DFT results

Task: estimate the DFT-HSE06 result for substitutional defect Sc_Mo in an unsupported 2H-MoSe2 sheet one monolayer thick (remark: such sites, shapes and spins missed their lab check).
Answer: distance from the Sc atom to its nearest neighbour, Se (charge +1) 2.61 Å, Bader charge of the Sc atom (charge +1) 1.69 e, distance from the Sc atom to its nearest neighbour, Se (charge 0) 2.63 Å, Bader charge of the Sc atom (charge 0) 1.68 e, distance from the Sc atom to its nearest neighbour, Se (charge -1) 2.61 Å and Bader charge of the Sc atom (charge -1) 1.67 e